First-principles data

Mg2 Rh1 (P-62m, #189), substitutional Ag impurity at the Mg site (Ag(Mg)) (12-fold site), 1 of 18 replaced / r2SCAN / unit-cell edge length a 7.474 angstrom / c-axis length 3.104 angstrom / average nearest-neighbor distance at the 12-coordinate dopant site 2.885 angstrom / relative change in mean atomic volume -0.531 %
S1 Se7 Sn3 Ta1 (P3m1, #156), substitutional Nb impurity at the Ta site (Nb(Ta)), 1 of 4 replaced / r²SCAN+D3(BJ) / unit-cell edge length a 3.725 angstrom / c-axis length 24.75 angstrom / average nearest-neighbor distance at the 6-coordinate dopant site 2.656 angstrom / relative change in mean atomic volume 0.009 %
Al2 Cu2 Hf1 Pd2 Zr1 (P-4m2, #115), substitutional Si impurity at the Al site (Si(Al)) (site 1 of 2), 1 of 8 replaced / r2SCAN / unit-cell edge length a 4.450 angstrom / c-axis length 6.299 angstrom / average nearest-neighbor distance at the 8-coordinate dopant site 2.707 angstrom / relative change in mean atomic volume -0.480 %
α-arsenic telluride (C2/m, #12), substitutional vanadium impurity at the Te site (site 1 of 3), doped with 8.33% vanadium / rVV10 / unit-cell edge length a 13.14 angstrom / lattice constant b 4.201 angstrom / c-axis length 10.82 angstrom / average nearest-neighbor distance at the 3-coordinate dopant site 2.672 angstrom / relative change in mean atomic volume -4.286 %
Cu7 Zn1 (Fm-3m, #225) / r2SCAN / unit-cell edge length a 7.200 angstrom
chalcopyrite magnesium silicon arsenide (I-42d, #122), substitutional Mo impurity at the Mg site (Mo(Mg)), 1 of 10 replaced / HSE06 / unit-cell edge length a 5.862 angstrom / c-axis length 10.86 angstrom / average nearest-neighbor distance at the 4-coordinate dopant site 2.473 angstrom / relative change in mean atomic volume -0.430 %
Ru3IrCo3 (P3m1), Ni substituting for Co (site 1 of 6), 5.56% Ni / PBEsol / unit-cell edge length a 2.641 angstrom / c-axis length 28.65 angstrom / average nearest-neighbor distance at the 12-coordinate dopant site 2.589 angstrom / relative change in mean atomic volume 0.101 %
Nb1 Te6 Zr2 (C2/m, #12) / r²SCAN+D3(BJ) / unit-cell edge length a 17.87 angstrom / lattice constant b 3.858 angstrom / c-axis length 8.316 angstrom / ρ 6.375 g/cm3 / average nearest-neighbor distance 2.852 angstrom / β (conventional cell) 109.0 deg
Mg2LaAg (F-43m) / r2SCAN / unit-cell edge length a 7.323 angstrom
Y4SiSeS2 (P2/m), Zr substituting for Y (next to 3 S, 1 Se and 2 Si), 1 in 16 / r2SCAN / unit-cell edge length a 6.901 angstrom / lattice constant b 3.992 angstrom / c-axis length 6.980 angstrom / average nearest-neighbor distance at the 6-coordinate dopant site 2.779 angstrom / relative change in mean atomic volume -1.134 %
Na1 O2 Pr1 (I4_1/amd, #141) / PBEsol / unit-cell edge length a 4.706 angstrom / c-axis length 10.72 angstrom / ρ 5.480 g/cm3 / average nearest-neighbor distance 2.362 angstrom / average distance between O and its 5 nearest neighbours 2.372 angstrom; vs lab value: a = 4.762, c = 10.961 Å (α-LiFeO2 type)
Al3 As1 Ga3 Sb5 (P3m1, #156), substitutional Zn impurity at the Ga site (Zn(Ga)) (site 2 of 3), 1 of 12 replaced / r2SCAN / unit-cell edge length a 4.293 angstrom / c-axis length 21.07 angstrom / average nearest-neighbor distance at the 4-coordinate dopant site 2.608 angstrom / relative change in mean atomic volume -0.199 %